DFT results

## Sr3MoO6 (R-3), Ta on Mo's site
r²SCAN, against HSE06's band edges results
defect's acceptor level, above the valence-band top: 1.36 eV
defect's deepest level, from the nearer band edge: 1.36 eV

## Ga₂RuSc (P2₁/m)
r2SCAN meta-GGA results
volume: 16.4 Å³/atom

## In₃SbS₆ (P2₁/m), (001)-oriented surface
r²SCAN+rVV10 results
surface energy: 0.46 J/m2

## Cu₃PdCa₄ (Pmm2)
r2SCAN meta-GGA results
magnetic moment: 0.00 μB/atom

## La4AuCl3 (I4/mmm)
r²SCAN+rVV10 results
formation energy: -1.70 eV/atom

## Ga₆Ba₄O₁₃ (Iba2)
HSEsol results
calculated least direct gap: 4.49 eV
density: 5.62 g/cm³
energy above competing phases: 117 meV/atom

## antifluorite dirubidium selenide
r²SCAN+rVV10 results
density: 3.27 g/cm³
energy above competing phases: -161 meV/atom
cohesive energy: 2.72 eV/atom
experiment: density 3.22 g/cm³, cohesive energy 2.78 eV per atom (heats of formation)

## Pt₉Tb₂Ge₃ (C2/c), (111̄)-oriented surface
r2SCAN meta-GGA results
surface energy: 1.54 J/m2

## Ru₃ThC (Pm3̄m)
r²SCAN+rVV10 results
shear modulus: 115 GPa
Young's modulus: 299 GPa

## ScB₃O₆ (Ibam)
the study of doping limits (r²SCAN, against HSE06's band edges) results
p-type doping limit above the valence-band top: 1.22 eV
n-type doping limit below the conduction-band bottom: 0.96 eV

## GaAg₇K₂₄F₄₈ (P1̄)
r2SCAN meta-GGA results
remark: the magnetic order is undecided
largest atomic moment: 0.96 μB
magnetisation: 0.05 T
lead of parallel spins over the best other order: -1 meV per magnetic atom

## SnCuAsTe (R3m)
RPBE results
remark: on (0001)
double layer's capacitance in RPBE: 13.5 μF/cm²
potential of zero charge in RPBE: -0.50 V